First-principles data

Within PBEsol, Th2GeP (space group R-3m, #166) is found to have a resistivity of a square wire of width 8 nm at 300 K of 46.8 μΩ·cm.

PdPtSnS6 (space group P3m1, #156) (temperature: 300) was studied in Boltzmann equation in PET-MAD, on a structure that the potential relaxed and DFT didn't, where its Tr(κ_L)/3 at 300 K (BTE, ML interatomic potential) equals 43.91 W m-1 K-1, its lattice thermal conductivity along the most conductive direction at 300 K from the Boltzmann transport equation with a machine-learned potential equals 65.48 W m-1 K-1, its lattice thermal conductivity along the least conductive direction at 300 K (BTE, machine-learned potential) equals 0.77 W m-1 K-1, its max-to-min anisotropy ratio of the phonon thermal conductivity at 300 K from BTE calculations with a machine-learned force field equals 84.54, its average lattice thermal conductivity without isotope scattering at 300 K from the Boltzmann transport equation with a machine-learned interatomic potential equals 47.18 W m-1 K-1 and its average fractional linewidth Γ/ω at T = 300 K from the phonon BTE with an ML potential equals 0.8 %.